Calculated properties

## defect complex of an oxygen vacancy and an added sulfur atom near the a-HfO2/a-InGaZn4O7 heterointerface, in the amorphous HfO2, 0.2 Å away from interface 1
HISS results
remark: one site in one model; a metastable level in HSE06; the passivant doesn't stay bonded at the defect; the defect moves or rebonds away from this site; includes a wider rearrangement of the stack; an unsure charge correction; its depth differs with its charge; the same calculation in HSE06 missed its lab check
transition level above valence band of amorphous InGaZn4O7 (+6/+5): 3.31 eV